First-principles data

| Compound | Case | Method | Remark | Result |
|---|---|---|---|---|
| tetragonal (P42/nmc) Hf0.5Zr0.5O2 with Y on 6.25% of the cation sites and Ta on 6.25% of the cation sites | stress-free, one quasi-random Hf14Zr14Y2Ta2O64 cell | PBEsol | not checked against measurements | calculated band gap (counting any defect levels) 3.84 eV |
| perovskite polymorph of BaSnO₃ | (001) film at +1% biaxial strain, space group Fmmm | LDA | not checked against measurements; its symmetry isn't settled | calculated band gap 1.11 eV |
| a (111) superlattice of perovskite SrTiO3 and SrSnO3 | 2 and 2 cation planes in turn, stress-free, space group Pc | HSE06 on r2SCAN+rVV10 geometries | not checked against measurements | calculated band gap 4.35 eV |
| anatase-type TiO₂–SiO₂ superlattice with (001) stacking | fully relaxed I4̄m2 cell, repeat of 1 + 1 cation layers | DD-PBE0 on r2SCAN+rVV10 geometries | not checked against measurements | calculated band gap 3.94 eV |
| co-substituted orthorhombic HfO₂ (space group Pbcn, No. 60) with 3.12% Sc occupancy of the cation sites and 1.56% F occupancy of the anion sites | no applied stress, one SQS realization with cell contents Hf₃₁ScO₆₃F | HSE06 on r2SCAN+rVV10 geometries | not checked against measurements | calculated band gap (counting any defect levels) 6.53 eV |
| Sc- and Nb-codoped o-ZrO₂ (Pca2₁), Sc at 12.5% and Nb at 12.5% of the cation sublattice | no applied stress, one SQS realization with cell contents Zr₂₄Sc₄Nb₄O₆₄ | HSE06 on r2SCAN+rVV10 geometries | not checked against measurements | calculated band gap (counting any defect levels) 4.56 eV |
| TiO₂ in the rutile structure with Y on 2 of the Ti sites and 1 O site left vacant in 8 formula units | min-energy config. found, (110) film, +2% biaxial strain, SG Imm2 | HSE06 on r2SCAN+rVV10 geometries | not checked against measurements; for one orientation of the dopants | calculated band gap 3.99 eV |
| monoclinic (P21/c) Hf0.5Zr0.5O2 with Ce on 3.12% of the cation sites | stress-free, one quasi-random Zr16Hf15CeO64 cell | HSE06 | not checked against measurements | calculated band gap (counting any defect levels) 4.21 eV |
| polar orthorhombic (Pca21) HfO2 | (001) film at -2% biaxial strain, uniform polarization reversal with oxygen crossing the cation planes, through Pbcm | HSE06 on r2SCAN+rVV10 geometries | - | calculated band gap (at the transition state) 5.76 eV |
| vacancy-compensated Sr-doped ZrO₂ (monoclinic, P21/c) with 6.25% Sr on cation sites and 3.12% vacancies on O sites | Zr₃₀Sr₂O₆₂ SQS supercell, one configuration, matched to the polar phase's (001) plane at 0% biaxial strain, own lowest-energy orientation | PBEsol | not checked against measurements | calculated band gap (counting any defect levels) 3.36 eV |
| Ruddlesden-Popper Sr2TiO4 with 1 La for Sr and 1 Na for Sr in 4 formula units | lowest arrangement found, stress-free, space group Cm | PBEsol | not checked against measurements | calculated band gap 2.03 eV |
| layered hexagonal (held flat) AlN with Ca on 25% of the cation sites and Zr on 25% of the cation sites | stress-free, one quasi-random Al24Ca12Zr12N48 cell | HSE06 on r2SCAN+rVV10 geometries | this method missed its lab check | calculated band gap (counting any defect levels) 1.79 eV |
| baddeleyite-type (P21/c) HfO₂ with Al substituting 6.25% of the cations, dopant-compensating vacancies on 1.56% of the O sites and additional uncompensated vacancies on 1.56% of the O sites | no applied stress, one SQS realization with cell contents Hf₃₀Al₂O₆₂ | HSE06 | not checked against measurements | calculated band gap (counting any defect levels) 2.98 eV |
| Sc-doped layered hexagonal GaN (33.3% of cation sites, layers held flat) | +1% biaxial strain relative to the wurtzite phase's (0001) plane, one Ga₃₂Sc₁₆N₄₈ SQS cell | r2SCAN | the same calculation in HSE06 missed its lab check | calculated band gap (counting any defect levels) 2.36 eV |
| Y-doped, O-deficient tetragonal HfO₂ (P42/nmc) with Y on 12.5% of cation sites and compensating vacancies on 3.12% of O sites | Hf₂₈Y₄O₆₂ SQS supercell, one configuration, matched to the polar phase's (001) plane at 0% biaxial strain, own lowest-energy orientation | PBEsol | not checked against measurements; the tetragonal cell is distorted, and is tetragonal only on average | calculated band gap (counting any defect levels) 4.24 eV |
| m-ZrO₂ (P21/c) with Ge on 6.25% of cation sites, dopants filling adjacent cation planes in turn normal to the polar-phase b axis | fully relaxed Zr₃₀Ge₂O₆₄ supercell | HSE06 on r2SCAN+rVV10 geometries | not checked against measurements | calculated band gap (counting any defect levels) 5.23 eV |
| P21/c ZrO₂ with 12.5% of the cations replaced by Ti | Zr₂₈Ti₄O₆₄ SQS supercell, one configuration, matched to the polar phase's (001) plane at 0% biaxial strain, own lowest-energy orientation | HSE06 on r2SCAN+rVV10 geometries | not checked against measurements | calculated band gap (counting any defect levels) 4.70 eV |
| polar orthorhombic ZrO₂ with Si substituting for 6.25% of the cations | Zr₃₀Si₂O₆₄ SQS supercell, one configuration, matched to the polar phase's (111) plane at -2% biaxial strain, own lowest-energy orientation | HSE06 on r2SCAN+rVV10 geometries | not checked against measurements; the best-oriented polar phase is strongly distorted | calculated band gap (counting any defect levels) 5.51 eV |
| wurtzite-type Al₀.₇₅Sc₀.₂₅N with gallium substituted on 8.33% of the cation sites | (0001)-oriented film at -1% epitaxial strain, biaxial, one Al₃₂Sc₁₂Ga₄N₄₈ special quasirandom structure, uniform switching through the hexagonal layered (h-BN-type) phase | HSE06 on r2SCAN+rVV10 geometries | - | calculated band gap (at the transition state) 2.95 eV |
| tetragonal P42/nmc ZrO₂ with Ti substituting 6.25% of the cations | Zr₃₀Ti₂O₆₄ SQS supercell, one configuration, matched to the polar phase's (111) plane at -1% biaxial strain, own lowest-energy orientation | r2SCAN+rVV10 | not checked against measurements | calculated band gap (counting any defect levels) 3.84 eV |
| Gd-doped layered hexagonal AlN (33.3% of cation sites, layers held flat) | +2% biaxial strain relative to the wurtzite phase's (0001) plane, one Al₃₂Gd₁₆N₄₈ SQS cell | HSE06 on r2SCAN+rVV10 geometries | this method missed its lab check; 4f levels left out | calculated band gap (counting any defect levels) 2.43 eV |
| hexagonal wurtzite Al₀.₇₅Sc₀.₂₅N with a cation-site Zn fraction of 4.17% and an anion-site O fraction of 4.17% | no applied stress, one SQS realization with cell contents Al₃₄Sc₁₂Zn₂N₄₆O₂ | HSE06 on r2SCAN+rVV10 geometries | this method missed its lab check | calculated band gap (counting any defect levels) 4.49 eV |
| La,Nb co-doped antipolar orthorhombic Pbca HfO₂ with 12.5% La and 12.5% Nb on the cation sites | no applied stress, one SQS realization with cell contents Hf₂₄La₄Nb₄O₆₄ | r2SCAN | not checked against measurements | calculated band gap (counting any defect levels) 3.07 eV |
| Zr-substituted Pbca HfO₂ (antipolar orthorhombic), Zr/(all cations) = 50% | no applied stress, one SQS realization with cell contents Hf₁₆Zr₁₆O₆₄ | PBEsol | - | calculated band gap (counting any defect levels) 3.96 eV |
| monoclinic HfO₂, space group P21/c, with La on 12.5% and Ta on 12.5% of cation sites | no applied stress, one SQS realization with cell contents Hf₂₄La₄Ta₄O₆₄ | HSE06 on r2SCAN+rVV10 geometries | not checked against measurements | calculated band gap (counting any defect levels) 4.86 eV |
| La-doped layered hexagonal Al₀.₈₃Sc₀.₁₇N (2.08% of cation sites, layers held flat) | no applied stress, one SQS realization with cell contents Al₃₉Sc₈LaN₄₈ | HSE06 on r2SCAN+rVV10 geometries | this method missed its lab check | calculated band gap (counting any defect levels) 3.42 eV |
| (100) 180° domain wall in orthorhombic Pca21 ZrO₂ | at +1% equibiaxial strain across the polar axis, tetragonal pattern retained and polar layers in register | HSE06 on r2SCAN+rVV10 geometries | not checked against measurements | calculated band gap (of a single domain, on the supercell's k-mesh) 5.52 eV; calculated band gap (with the walls, on the supercell's k-mesh) 5.49 eV; VBM shift relative to a single domain 0.00 eV; conduction band edge relative to a single domain's -0.02 eV |
| polar orthorhombic (Pca21) Hf₀.₅Zr₀.₅O₂ with Gd on 6.25% of the cation sites and compensating vacancies on 1.56% of the O sites | (001) film, biaxial strain ε = -1%, one quasi-random cation arrangement in a Hf₁₅Zr₁₅Gd₂O₆₃ cell | HSE06 on r2SCAN+rVV10 geometries | not checked against measurements; 4f levels left out | calculated band gap (counting any defect levels) 4.89 eV |
| tetragonal (P42/nmc) Hf0.5Zr0.5O2 with Bi on 18.8% of the cation sites and compensating vacancies on 4.69% of the O sites | stress-free, one quasi-random Hf13Zr13Bi6O61 cell | LDA | not checked against measurements; the tetragonal cell is distorted, and is tetragonal only on average | calculated band gap (counting any defect levels) 3.32 eV |
| polar orthorhombic (Pca21) HfO₂ with Mg on 3.12% of the cation sites and compensating vacancies on 1.56% of the O sites | (111) film, -2% biaxial strain, Hf₃₁MgO₆₃ SQS cell, homogeneous polarization switching via Pbcm with O crossing the cation planes | HSE06 on r2SCAN+rVV10 geometries | - | calculated band gap (at the transition state) 5.14 eV |
| Lu-doped layered hexagonal GaN (25% of cation sites, layers held flat) | no applied stress, one SQS realization with cell contents Ga₃₆Lu₁₂N₄₈ | HSE06 on r2SCAN+rVV10 geometries | this method missed its lab check | calculated band gap (counting any defect levels) 2.32 eV |
| wurtzite GaN with Zn on 25% of the cation sites and Nb on 12.5% of the cation sites | stress-free, one quasi-random Ga30Zn12Nb6N48 cell | HSE06 | this method missed its lab check | calculated band gap (counting any defect levels) 2.08 eV |